DFT results

* HCl/Al-terminated Al3Ta(110) with an Cl precoverage of 8.6 nm⁻², simulation cell of 1.4 nm² in the surface plane: rev-vdW-DF2 (remark: the surface itself rearranges; the layer has a lower arrangement that the search missed; may include a further rebuilding of the surface) d(Cl–H) in the adsorbate 1.31 Å